CuPSe (Pbcn)
functional: DFT (r2SCAN)
theoretical density: 4.97 g/cm3
energy relative to competing phases: -11 meV atom⁻¹
E_coh: 3.48 eV per atom

Ba₇SnV₁₆O₄₀(SeO₃)₈ (Pm)
functional: hybrid DFT (HSE06)
theoretical band gap with SOC: 2.26 eV